First-principles data

P_Ge at the NiGe(010)/Ge(001) interface, 1.55×10¹⁴ per cm²
functional: r2SCAN meta-GGA
remark: a lone dopant may differ; an idealized interface; this method failed its lab check
energy relative to the main interface site (in place of Ge, in the interior of Ge): 1.28 eV
energy relative to the main interface site (in place of Ge, in the seventh atomic layer of Ge): 1.11 eV
energy relative to the main interface site (in place of Ge, in the third atomic layer of Ge): 0.73 eV
energy relative to the main interface site (in place of Ge, in the first atomic layer of Ge): 0.63 eV
energy relative to the main interface site (in place of Ge, in the first atomic layer of NiGe): 0.25 eV
energy relative to the main interface site (in place of Ge, in the second atomic layer of NiGe): 0.00 eV

In substituting for Ge at the NiGe(001)/Ge(001) interface, 1.03×10¹⁴ per cm²
functional: r2SCAN meta-GGA
remark: the contact is strongly strained; an idealized interface; this method failed its lab check
energy relative to the main interface site (in place of Ge, in the interior of Ge): 0.95 eV
energy relative to the main interface site (in place of Ge, in the seventh atomic layer of Ge): 0.88 eV
energy relative to the main interface site (in place of Ge, in the third atomic layer of Ge): 0.32 eV
energy relative to the main interface site (in place of Ge, in the second atomic layer of Ge): 0.12 eV
energy relative to the main interface site (in place of Ge, in the first atomic layer of Ge): 0.00 eV
energy relative to the main interface site (in place of Ge, in the third atomic layer of NiGe): 0.03 eV

Ga_Ge at the NiGe(010)/Ge(001) interface, 1.55×10¹⁴ per cm²
functional: r2SCAN meta-GGA
remark: an idealized interface; this method failed its lab check
energy relative to the main interface site (in place of Ge, in the interior of Ge): 0.62 eV
energy relative to the main interface site (in place of Ge, in the seventh atomic layer of Ge): 0.58 eV
energy relative to the main interface site (in place of Ge, in the third atomic layer of Ge): 0.44 eV
energy relative to the main interface site (in place of Ge, in the first atomic layer of Ge): 0.18 eV
energy relative to the main interface site (in place of Ge, in the second atomic layer of NiGe): 0.00 eV
energy relative to the main interface site (in place of Ge, in the third atomic layer of NiGe): 0.03 eV

N in place of Si at the interface of NiSi2(111) on Si(111), type A, 1.95×10¹⁴ per cm²
functional: HSE06 hybrid DFT
remark: another sort of site lies lower; an idealized interface; the same calculation in r2SCAN failed its lab check
energy relative to the main interface site (in place of Si, in the interior of Si): 0.87 eV
energy relative to the main interface site (in place of Si, in the third atomic layer of Si): 0.87 eV
energy relative to the main interface site (in place of Si, in the second atomic layer of Si): 0.00 eV
energy relative to the main interface site (as an interstitial, in the interface): -0.36 eV
energy relative to the main interface site (in place of Si, in the interior of NiSi2): 1.27 eV